First-principles data

Within r²SCAN+rVV10, Y3ThSb4 in No. 65 is found to have a volume per atom of 30.2 Å3/atom.

Ca4NF5 in No. 71 was studied in hybrid DFT (HSE06), where its volume per atom equals 15.1 Å3/atom.